With SevenNet-0+D3(BJ) (machine-learned potential), we obtain for O2IF [Cc, #9] an energy of formation of -0.85 eV per atom.